With DFT (r2SCAN), we obtain for ScCuAu in I4mm, no. 107 a colour CIELAB (L*) of 76, a colour CIELAB (a*) of -11, a colour CIELAB (b*) of 7 and a colour CIELAB (C*) of 13.

Calculations on ScIrPdGa in I-4m2 with DFT (r2SCAN) yield a colour CIELAB (L*) of 75, a colour CIELAB (a*) of 5, a colour CIELAB (b*) of 1 and a colour CIELAB (C*) of 5.

With DFT (r2SCAN), we obtain for Pt15Zn4Sn in P4/mmm, no. 123 a colour CIELAB (L*) of 84, a colour CIELAB (a*) of -2, a colour CIELAB (b*) of 2 and a colour CIELAB (C*) of 3.

Calculations on Ca4AuGa in C2/c, no. 15 with DFT (r2SCAN) yield a colour CIELAB (L*) of 85, a colour CIELAB (a*) of -1, a colour CIELAB (b*) of 4 and a colour CIELAB (C*) of 4.